formula, symmetry, case, functional, remark, "Eb of interstitial H to the vacancy (no ZPE, Eb > 0 for attraction) [eV]", "H–vacancy binding energy (relative to interstitial H, positive for attraction, with r2SCAN ZPE correction) [eV]"
cubic CoSi (cobalt monosilicide), "P213, no. 198", "H at a vacancy trap on the Si sublattice, H next to 3 Co", PBEsol on rescaled r²SCAN geometries, not checked against measurements, 1.34, 1.36